Simulation summary

Compound	Space group	Case	Functional	Remark	Result
InSb3S2Te4	P1	-	rVV10	-	calculated gap between filled and empty levels 0.094 eV
ordered Sn0.1875Si0.3125Ge0.5	P3m1	B(Si) center (site 1 of 5), 1/15 substitution	DFT-LDA	-	calculated gap between filled and empty levels 0.000 eV
hexagonal chromium disilicide	-	Bi(Si) center, 1/18 substitution	DFT-LDA	-	calculated gap between filled and empty levels 0.000 eV
Ba2Y2Ge2O	I4/mmm	N substituting for O, 1 in 5	HSE	-	calculated gap between filled and empty levels 0.000 eV
wolframite-type magnesium molybdate	-	Si(Mg) center, 1/4 substitution	HSE	-	calculated gap between filled and empty levels 1.538 eV; net spin moment of the cell 2 μB
InGa5AsSb5	P3m1	neutral Sb vacancy (site 5 of 5), 36-atom cell	optB88-vdW	doubtful: the moment doesn't fit the electron count, so bands are partly filled on this k-mesh	calculated gap between filled and empty levels 0.000 eV
Ga4PAs3	P3m1	neutral P-on-Ga antisite (site 7 of 8), 48-atom cell	vdW-DF-C09	-	calculated gap between filled and empty levels 0.029 eV
K3BAs2	C2/c	Te(As) center, 1/8 substitution	vdW-DF2	-	calculated gap between filled and empty levels 0.086 eV